DFT results

formula, space group, system, experiment, theory, remark, result
TiNi2Al3, "P4/mmm, No. 123", -, -, r²SCAN, -, c-axis resistivity–mean free path product 16.43 10⁻¹⁶ Ω m²
CsLiTeBr6, "P312, No. 149", -, -, LDA, -, average volume per atom 35.4 Å^3/atom
palladium diselenide, "P21/c, No. 14", -2% (001) biaxial strain, "unstrained PdSe2 (distorted pyrite-type orthorhombic, Pbca): density 6.77 g/cm³", rVV10, -, a 4.157 Å; lattice parameter b 5.807 Å; unit-cell parameter c 6.026 Å; mass density 6.464 g cm⁻³; nearest-neighbor distance averaged over all atoms 2.479 Å; minimum first-shell coordination distance d_min of Pd 2.507 Å
SrNiAuCd, "R3m, No. 160", -, -, r²SCAN, -, minimum optical phonon frequency ω_min at the Γ point (imaginary modes negative) 71.14 cm^-1
BeCdSSe, "Pmc21, No. 26", -, -, r²SCAN, -, static dielectric constant 9.1
MgHfIrAl, "F-43m, No. 216", -, -, BEEF-vdW, -, formation energy per atom -0.61 eV per atom
TiIrGe, "P63/mmc, No. 194", -, -, HSE06, doubtful, D(E) averaged from about 0.2 eV below to about 0.2 eV above EF 0.400 states/eV per atom
SnGe6C, "R3m, No. 160", -, -, PBEsol, -, formation energy per atom 0.26 eV per atom